DFT results

[DFT (PBEsol)] IrSi (P21/c, No. 14), (001)-plane biaxial strain: +1.2%: computed VBM–CBM gap = 0.00 eV
[DFT (PBEsol)] In5P4Sb (I-4m2), +1.5% uniaxial strain along [001]: computed VBM–CBM gap = 0.00 eV